Within DFT-r2SCAN, the (100) surface of tetragonal LaTi2Rh2 [I4/mmm, #139] (film thickness 4.3 Å) is found to have a work function of 3.58 eV. Within DFT-PBEsol, the (100) surface of LaNiCuSi2 [P4/nmm] (4.1 Å film) is found to have a work function of 2.96 eV. Within DFT-HSE06, the (10-10) surface of hexagonal Y3Pd2Sn3 [P-62m, #189] (film thickness 19.6 Å) is found to have a work function of 3.58 eV. Within DFT-PBEsol, the (110) surface of tetragonal TiNb2Ru3 [P4/mmm, #123] (film thickness 4.3 Å) is found to have a work function of 4.44 eV. The (010) surface of orthorhombic Pt5Al [Cmmm, #65] (film thickness 5.8 Å) was studied in DFT (LDA), where its work function equals 5.74 eV. Within r2SCAN+D3(BJ), a sheet of orthorhombic VSnS4 [Pmn21, #31] (N = 2 layers) (remark: doubtful: the cells may differ in a second way, such as a distortion that only some of them made, so their differences needn't come from the stated change) is found to have a work function of 6.38 eV. Within BEEF-vdW, the (001) surface of orthorhombic TaNbGe [Pnma, #62] (film thickness 12.7 Å) is found to have a work function of 4.47 eV. Within DFT-r2SCAN, the (001) surface of monoclinic Hf2Zr2N3 [C2/m, #12] (film thickness 10.8 Å) is found to have a work function of 3.52 eV.